NiSi2 (Fm-3m), silicon self-interstitial (Si_i) / DFT (PBEsol) (remark: not checked against measurements; its lowest form is Si on Ni's site plus Ni interstitial; which defect holds an off-stoichiometry is unsure) / effective formation energy at 300 °C and exact stoichiometry: 3.50 eV / complex binding energy (positive if bound) for Si on Ni's site and Ni interstitial: -0.18 eV
CaAl4 (I4/mmm), Al_Ca-V_Ca pair / DFT (r2SCAN) (remark: this method missed its lab check on diffusion in compounds) / effective formation energy at 300 °C and exact stoichiometry: 1.70 eV